HISS predicts that a near-interface Si dangling bond (three Si–C back bonds) in Al2O3/4H-SiC(0001) after H addition (0.9 Å inside 4H-SiC from interface 1, Al2O3/4H-SiC on the (0001) Si face) (remark: one site in one model; shallow levels aren't counted; a lower structure may be missing) has a stable charge across the gap of 4H-SiC of 0.00 e.
HISS gives the C_Si defect near the polar-face SiO2/4H-SiC interface (3.8 Å from the SiO2/4H-SiC(000-1) interface (C face, interface 2), on the SiC side, site bonded to 4 C) (remark: one site in one model; shallow levels aren't counted) a stable charge across the gap of 4H-SiC of 0.00 e.